First-principles data

Within PBE, niobium [Im-3m] (remark: doubtful) is found to have a density of states within about 0.4 eV of the Fermi level of 1.390 states/eV per atom.
Within PBEsol, Ge substituting for Si (next to 1 Mo, 6 Si, 4 Ti and 1 W) in Ti2WMoSi4 [Pmm2] (under +1.5% of biaxial strain in the (001) plane (on the ordered crystal's own axes), 6.25% Ge) is found to have a density of states within about 0.4 eV of the Fermi level of 0.450 states/eV per atom.